{"compound": "tetragonal Fe5Ga2Si", "space_group": "I4/mmm, no. 139", "system": "(001) biaxial strain, ε∥ = +1.5%, ε⊥ = 0", "method": "PBEsol", "average nearest-neighbor distance ⟨dNN⟩ [angstrom]": 2.417, "minimum distance from Si to its nearest neighbors [angstrom]": 2.397, "longest Si bond length in the first coordination shell [angstrom]": 2.397}
{"compound": "monoclinic Sb2Ga2Se3Te3", "space_group": "P2/m, no. 10", "system": "+5.4% [010]/[100] shear strain", "method": "r2SCAN+D3(BJ)", "average nearest-neighbor distance ⟨dNN⟩ [angstrom]": 2.688, "minimum distance from Ga to its nearest neighbors [angstrom]": 2.541, "longest Ga bond length in the first coordination shell [angstrom]": 3.046}
{"compound": "CdSnBi2", "space_group": "Pmmn", "system": "on the lattice of HgSnBi2", "method": "r2SCAN", "average nearest-neighbor distance ⟨dNN⟩ [angstrom]": 3.102, "⟨dNN⟩ (Cd site, 8-fold coordination) [angstrom]": 3.256}
{"compound": "monoclinic Ba3MoO6", "space_group": "C2/m, no. 12", "system": "+2.25% [100]/[010] shear strain", "method": "HSE06", "average nearest-neighbor distance ⟨dNN⟩ [angstrom]": 2.133, "minimum distance from Mo to its nearest neighbors [angstrom]": 1.916, "longest Mo bond length in the first coordination shell [angstrom]": 1.926}
{"compound": "orthorhombic MnB4 (manganese tetraboride)", "space_group": "Immm, no. 71", "system": "(100) biaxial strain, ε∥ = +2.4%, ε⊥ = 0", "method": "PBEsol", "average nearest-neighbor distance ⟨dNN⟩ [angstrom]": 1.813, "minimum distance from B to its nearest neighbors [angstrom]": 1.743, "longest B bond length in the first coordination shell [angstrom]": 2.205}
{"compound": "trigonal BaInVF6", "space_group": "P3m1, no. 156", "system": "uud state", "method": "PBEsol", "average nearest-neighbor distance ⟨dNN⟩ [angstrom]": 2.119}
{"compound": "tetragonal Pb3SnSe4", "space_group": "I-42m, no. 121", "system": "at the lattice parameters of Cd3SnSe4", "method": "r2SCAN", "average nearest-neighbor distance ⟨dNN⟩ [angstrom]": 2.654, "⟨dNN⟩ (Pb site, 4-fold coordination) [angstrom]": 2.773}
{"compound": "orthorhombic Nb4WCr3N4", "space_group": "Amm2, no. 38", "system": "uniaxial strain ∥ [100]: +1%, transverse dimensions constant", "method": "r2SCAN", "average nearest-neighbor distance ⟨dNN⟩ [angstrom]": 2.096, "minimum distance from N to its nearest neighbors [angstrom]": 2.028, "longest N bond length in the first coordination shell [angstrom]": 2.344}
{"compound": "cubic MgYNi4", "space_group": "F-43m, no. 216", "system": "uniaxial strain ∥ [110]: +2%, transverse dimensions constant", "method": "r2SCAN", "average nearest-neighbor distance ⟨dNN⟩ [angstrom]": 2.580, "minimum distance from Mg to its nearest neighbors [angstrom]": 2.854, "longest Mg bond length in the first coordination shell [angstrom]": 3.034}
{"compound": "monoclinic Ag4AuIn3", "space_group": "P2/m, no. 10", "system": "at the lattice parameters of Ag4CuIn3", "method": "PBEsol", "average nearest-neighbor distance ⟨dNN⟩ [angstrom]": 2.809, "⟨dNN⟩ (Au site, 12-fold coordination) [angstrom]": 2.926}
{"compound": "KNaPH", "space_group": "P3m1", "system": "+3% uniaxial strain along [11-20], other dimensions held", "method": "HSE06", "average nearest-neighbor distance ⟨dNN⟩ [angstrom]": 2.184, "minimum distance from Na to its nearest neighbors [angstrom]": 2.891, "longest Na bond length in the first coordination shell [angstrom]": 2.928}
{"compound": "ScTiCoZn", "space_group": "P4mm", "system": "on the lattice of ScZrCoZn", "method": "r2SCAN", "average nearest-neighbor distance ⟨dNN⟩ [angstrom]": 2.742, "⟨dNN⟩ (Ti site, 13-fold coordination) [angstrom]": 2.905}